Calculated properties

Formula  Space group  Functional  Imaginary dielectric function ε2 (interband only) at 3 eV  Imaginary dielectric function ε2 (interband only) at 5 eV
SmCuPb  P6₃/mmc  DFT-r2SCAN  13  10